LAK run on Hf2MoWO10 (Cm) (remark: doubtful: it includes the strain energy of another functional's geometry) finished: energy of mixing from HfMoO5 and HfWO5 in the Pm structure = 1.345 meV/atom